Within r2SCAN+rVV10, Sr3Ag8TiNb3O13 (P4/n) is found to have a net magnetization of 0.0 μ_B/atom.
Within r2SCAN, GdLuO2(O2) (Cm) is found to have a shear elastic modulus of 59 GPa and a modulus of elasticity in tension of 158 GPa.